DFT results

We ran r2SCAN+rVV10 on a free-standing (001) film of 6 cation layers cut from tetragonal (P42/nmc) ZrO2 (indexed on a 3.6 × 3.6 × 5.2 Å cell, with 2 H2O taken up on each face per 26 Å² cell) (remark: not checked against measurements; the film left that phase as it relaxed, and what it became depends on the search) and found that its slab energy in excess of the bulk crystal and free H2O at 0 K, divided by the total area of both surfaces is -0.195 J/m2 and its E_form from bulk monoclinic P21/c and free molecular H2O at 0 K is 8.4 meV per cation.

We ran PBEsol on r2SCAN+rVV10 geometries on a T-phase (P42/nmc) HfO2 (001) film with 2 layers of metal ions and vacuum on both sides (indices based on a 3.6 × 3.6 × 5.2 Å unit cell, F substituted for 2 O per 25 Å² on each face, 2 F per O removed) (remark: not checked against measurements; the film left that phase as it relaxed, and what it became depends on the search) and found that its surface excess energy per unit area, averaged over the top and bottom surfaces and referenced to the crystal and free HF and H2O at 0 K is -1.296 J/m2, its formation energy relative to bulk monoclinic P21/c and gas-phase HF and H2O at 0 K is -893.7 meV per cation and its magnitude of the vacuum potential step across the slab is 0.00 eV.

We ran LDA on r2SCAN+rVV10 geometries on a substrate-free Hf0.5Zr0.5O2 film with a thickness of 8 cation layers, cut parallel to the (011) plane of the polar Pca21 crystal (polar axis c, Hf and Zr in alternate planes, with 1 × (O²⁻ added on the positive face and O²⁻ taken off on the negative face) per 37 Å² cell) (remark: not checked against measurements; includes the effect of the field from its faces' net charge; it may have no barrier to the lower form; only metastable) and found that its surface excess energy per unit area relative to the parent crystal, averaged over both sides is 1.920 J/m2 and its excess energy over the monoclinic bulk crystal (space group P21/c) is 604.8 meV per cation.